Computed values

a mean-field microkinetic model on RPBE//rev-vdW-DF2 (worse than guessing on published processes) predicts that thermal ALD of Ru on Ru(0001) using Ru(TMM)(p-cymene) followed by O2 (doses: 10 Pa for 2 s then 100 Pa for 10 s, with 5 s purges, cymene: p-cymene, tmm: trimethylenemethane) (remark: this model missed its lab check; the model has no sink for the precursor's carbon, so any that stays limits growth; etching; that may be false, as this functional puts deposition too far uphill; etching may be this functional's error) has a net number of Ru atoms deposited per unit area per cycle at 400 °C of -1.2 atoms/nm².
a mean-field microkinetic model on optB88-vdW//rev-vdW-DF2 (worse than guessing on published processes) gives thermal ALD of RuSi on Ru/Si-terminated CsCl-type RuSi(110) from Ru(dmbd)(CO)3, then Si3H8 (doses: 10 Pa for 2 s then 100 Pa for 10 s, with 5 s purges, dmbd: 2,3-dimethylbutadiene) (remark: this model missed its lab check; growth from the precursor alone may be false; the model has no sink for the precursor's carbon, so any that stays limits growth; no growth of RuSi, with solid SiC favoured; that may be false, as this functional puts deposition too far uphill) a net number of Ru atoms deposited per unit area per cycle at 100 °C of 0.00 atoms/nm² and a net number of Si atoms deposited per unit area per cycle at 100 °C of 0.00 atoms/nm².